First-principles data

crystal	space group	theory	mean atomic volume [Å^3/atom]
ZrTi2SSe5	P3m1	r2SCAN+rVV10	23